Calculated properties

BEEF-vdW on rev-vdW-DF2 geometries predicts that an ordered monolayer of the thiol C10H5F17S (R-SH → RS* + H*, R = 1H,1H,2H,2H-perfluorodecyl, H* on a surface anion) on unmodified MgO (100) surface (grafting density 2.84 molecules/nm², 1 per simulation cell) (remark: this kind of calculation missed its lab check; such changes were mostly too negative; protons moved, so the layer isn't quite the equation's product) has a ΔΦ (vacuum level shift, no band bending) of -0.16 eV.
BEEF-vdW on rev-vdW-DF2 geometries gives an ordered monolayer of the phosphonic acid C12H11O3P (R-PO(OH)2 → RPO3H* + ½ H2, R = biphenyl-4-yl) on pristine (111) facet of Al (grafting density 4.84 molecules/nm², 2 per simulation cell) (remark: this kind of calculation missed its lab check; such changes were mostly too negative; a thicker slab binds a little more weakly) a work function change upon coating of -2.08 eV.